Task: estimate the LDA result for P_C (next to 6 Mo) in C2Mo3N2Nb (space group P3m1, trigonal) (site fraction 1/8) (remark: doubtful: it includes the strain energy of another functional's geometry).
Answer: substitution energy 0.33 eV

Task: estimate the PBEsol result for V_Ti (q = 0) (site 1 of 2) in ordered Hf0.25Ti0.75O2 (space group Immm, orthorhombic) (supercell size: 36 atoms) (remark: doubtful: the moment doesn't fit the electron count, so bands are partly filled on this k-mesh).
Answer: total magnetic moment per cell 3.055 Bohr magnetons and maximum local spin moment 0.460 Bohr magnetons